DFT results

r2SCAN predicts that Ba2NbSnO6 in I4/m (on the lattice of Sr2NbSnO6) has a DOS within ~0.2 eV of E_F of 0.758 states/eV per atom.
PBE+D3(BJ) gives NbPt2Te6 in C2/m, #12 a DOS within ~0.2 eV of E_F of 0.732 states/eV per atom.
WC gives NaCuAs in P63/mmc, #194 (in the NaAgAs lattice) (remark: doubtful) a DOS within ~0.2 eV of E_F of 0.466 states/eV per atom.
PBEsol predicts that frohbergite (iron ditelluride) has a DOS within ~0.2 eV of E_F of 0.126 states/eV per atom, a Voigt–Reuss–Hill shear modulus of 81.74 GPa, a Young's modulus (Voigt–Reuss–Hill average) of 196.9 GPa, a ν (Hill average) of 0.204, a polycrystalline longitudinal sound velocity of 5.102 km/s and a polycrystalline transverse sound velocity of 3.110 km/s.
PBE gives rock-salt ZrN in Fm-3m a DOS within ~0.2 eV of E_F of 0.335 states/eV per atom and an average Fermi velocity of 10.18 10⁵ m/s.
PBE gives 2H-silver a DOS within ~0.2 eV of E_F of 0.295 states/eV per atom and an average Fermi velocity of 12.99 10⁵ m/s.
PBEsol predicts that Ru2Pt in P-3m1, #164 has a DOS within ~0.2 eV of E_F of 1.090 states/eV per atom, a directionally averaged bare plasma frequency of 6.620 eV, an ω_p (basal plane) of 7.199 eV, an intraband plasma energy for polarisation parallel to the c axis of 5.273 eV, a direction-averaged resistivity scaling figure of merit (ρ_0λ) of 5.617 10⁻¹⁶ Ω m² and a ρ_0λ within the basal plane of 4.791 10⁻¹⁶ Ω m².
PBEsol gives ordered W0.5Mo0.5N in P3m1, #156 ((0001) plane strained biaxially by -4.5%) a DOS within ~0.2 eV of E_F of 0.635 states/eV per atom, an energy difference ΔE with respect to the unstrained lattice of 72.61 meV per atom and a mean in-plane normal stress in the tension-positive convention of -23.92 GPa.
r2SCAN gives Mn4N in P-43m (remark: doubtful) a DOS within ~0.2 eV of E_F of 1.184 states/eV per atom.
PBEsol gives La2PdZn in P4/mmm a DOS within ~0.2 eV of E_F of 0.971 states/eV per atom and an average Fermi velocity of 3.806 10⁵ m/s.
r2SCAN+SOC predicts that fluorite-type PtGa2 in Fm-3m, #225 has a DOS within ~0.2 eV of E_F of 0.353 states/eV per atom and an average Fermi velocity of 10.88 10⁵ m/s.
PBE gives Mn2Fe3Ni5 in P2/m, #10 (+3% (001) biaxial strain, out-of-plane dimension fixed) a DOS within ~0.2 eV of E_F of 0.726 states/eV per atom, a spin polarization ratio near the Fermi energy of -45.61 %, a largest local magnetic moment (spin contribution) of 3.438 μB, an energy difference ΔE with respect to the unstrained lattice of 22.76 meV per atom and a mean in-plane normal stress in the tension-positive convention of 9.525 GPa.